DFT results

r2SCAN+rVV10 run on triclinic Ag4PtSe3 (space group #2) finished: computed band gap = 0.38 eV
DFT-r2SCAN run on Ta3Mo2C4 (space group P-3m1) finished: computed band gap = 0.00 eV
DFT-r2SCAN run on TiNb3Fe4Al16 (space group P4/mmm) finished: computed band gap = 0.00 eV
DFT-HSE06 run on c-hafnium oxide finished: computed band gap = 5.41 eV; vs measured: HfO2 (phase not stated): band gap = 6.0 eV